First-principles data

hydroxylated α-cristobalite SiO$_2$(101) (single silanols, 4.9 OH/nm²), C atom (in a molecule with no bond to the surface; bonded to O and 3 C) of intact adsorbed tBuOH, coverage 0.61 per nm² by PBEsol ΔSCF on r2SCAN+rVV10 geometries (remark: its lab check passed, but had no case like this) -> E$_B$(C 1s) (adsorbate-free surface E$_{vac}$ = 0, calibrated to one experimental line) 292.54 eV
hydroxylated monoclinic HfO$_2$($\bar{1}$11) slab carrying 2.3 terminal OH groups, 2.3 bridging OH groups and 2.3 H$_2$O molecules per square nanometer of surface, C atom (bonded to 3 H and C) of intact adsorbed acetic acid, coverage 0.76 per nm² by HSE06 ΔSCF on r2SCAN+rVV10 geometries (remark: its lab check passed, but had no case like this; at best metastable, as a reacted form is lower) -> E$_B$(C 1s) (adsorbate-free surface E$_{vac}$ = 0, calibrated to one experimental line) 290.95 eV
hydroxylated α-Al$_2$O$_3$(0001) (15.3 bridging OH/nm²), C atom (in a molecule with no bond to the surface; bonded to H, 2 C and Pt; one of 4 alike) of intact adsorbed Pt(MeCp)Me3, coverage 0.73 per nm² by PBEsol ΔSCF on r2SCAN+rVV10 geometries (remark: its lab check passed, but had no case like this) -> E$_B$(C 1s) (adsorbate-free surface E$_{vac}$ = 0, calibrated to one experimental line) 289.38 eV